{"compound": "first intermediate in the cleavage of the W–O bond of the WO3 cluster model WO2(OH)-OWO2OH by H2SO4 in aqueous solution", "system": "3 further explicit waters, etchant at 1 mol/L, its parts already together, a path on which the metal first binds the new group; at this point: with the bond whole and a new group other than water on the metal", "method": "ωB97M-V/SMD//B3LYP-D4", "W-O Wiberg bond order (bond to the leaving group)": 0.73, "IAO charge on the central W atom [e]": 2.05, "partial charge on the leaving oxygen from intrinsic atomic orbital analysis [e]": -0.79}
{"compound": "first transition state in the aqueous cleavage of the W-O bond of WO2(OH)-OWO2OH (a cluster model of WO3) by NH2OH (by its O)", "system": "3 further explicit waters, etchant at 1 mol/L, a path on which the metal first binds the new group; at this point: W-O forms and H transfer", "method": "ωB97M-V/SMD//B3LYP-D4", "W-O Wiberg bond order (bond to the leaving group)": 0.88, "IAO charge on the central W atom [e]": 2.07, "partial charge on the leaving oxygen from intrinsic atomic orbital analysis [e]": -0.83}
{"compound": "the second intermediate in the aqueous cleavage of the W-O bond of WO2(OH)-OWO2OH (a cluster model of WO3) by Cl⁻", "system": "3 further explicit waters, etchant at 1 mol/L, a path on which the metal first binds the new group; at this point: with the bond whole and a new group other than water on the metal", "method": "ωB97M-V/SMD//B3LYP-D4", "W-O Wiberg bond order (bond to the leaving group)": 0.21, "IAO charge on the central W atom [e]": 1.95, "partial charge on the leaving oxygen from intrinsic atomic orbital analysis [e]": -0.82, "W-Cl WBO (newly formed bond)": 0.58}
{"compound": "transition state in the aqueous cleavage of the W-O bond of WO2(OH)-OWO2OH (a cluster model of WO3) by OH⁻", "system": "no further explicit waters, etchant at 1 mol/L, hydrolysis; at this point: W-O breaks", "method": "ωB97M-V/SMD//B3LYP-D4", "W-O Wiberg bond order (bond to the leaving group)": 0.06, "IAO charge on the central W atom [e]": 2.12, "partial charge on the leaving oxygen from intrinsic atomic orbital analysis [e]": -0.83}
{"compound": "the third transition state in the aqueous cleavage of the W-O bond of WO2(OH)-OWO2OH (a cluster model of WO3) by HF with H3O⁺", "system": "3 further explicit waters, etchant at 1 mol/L, its parts already together, a path on which the metal first binds the new group; at this point: W-O breaks", "method": "ωB97M-V/SMD//B3LYP-D4", "W-O Wiberg bond order (bond to the leaving group)": 0.03, "IAO charge on the central W atom [e]": 2.16, "partial charge on the leaving oxygen from intrinsic atomic orbital analysis [e]": -0.77}
{"compound": "transition state in the aqueous cleavage of the W-O bond of WO2(OH)-OWO2OH (a cluster model of WO3) by water (helped by NH3)", "system": "3 further explicit waters, etchant at 1 mol/L, hydrolysis; at this point: W-O breaks", "method": "ωB97M-V/SMD//B3LYP-D4", "W-O Wiberg bond order (bond to the leaving group)": 0.08, "IAO charge on the central W atom [e]": 2.08, "partial charge on the leaving oxygen from intrinsic atomic orbital analysis [e]": -0.83}
{"compound": "second intermediate in the aqueous cleavage of the W-O bond of WO2(OH)-OWO2OH (a cluster model of WO3) by two HF", "system": "3 further explicit waters, etchant at 1 mol/L, its parts already together, a path on which the metal first binds the new group; at this point: with the bond whole and a new group other than water on the metal", "method": "ωB97M-V/SMD//B3LYP-D4", "W-O Wiberg bond order (bond to the leaving group)": 0.21, "IAO charge on the central W atom [e]": 2.11, "partial charge on the leaving oxygen from intrinsic atomic orbital analysis [e]": -0.82, "W-F WBO (newly formed bond)": 0.59}
{"compound": "first activated complex formed as HF splits the tungsten–oxygen bond of WO2(OH)-OWO2OH (a cluster mimicking WO3) in aqueous solution", "system": "3 further explicit waters, etchant at 1 mol/L, a path on which the metal first binds the new group; at this point: W-F forms", "method": "ωB97M-V/SMD//B3LYP-D4", "W-O Wiberg bond order (bond to the leaving group)": 0.93, "IAO charge on the central W atom [e]": 2.12, "partial charge on the leaving oxygen from intrinsic atomic orbital analysis [e]": -0.81, "Wiberg bond index (WBI) for the incipient W–F bond": 0.04}
{"compound": "second transition state in the aqueous cleavage of the W-O bond of WO2(OH)-OWO2OH (a cluster model of WO3) by NH2OH (by its O)", "system": "3 further explicit waters, etchant at 1 mol/L, a path on which the metal first binds the new group; at this point: H transfer", "method": "ωB97M-V/SMD//B3LYP-D4", "W-O Wiberg bond order (bond to the leaving group)": 0.62, "IAO charge on the central W atom [e]": 2.08, "partial charge on the leaving oxygen from intrinsic atomic orbital analysis [e]": -0.90}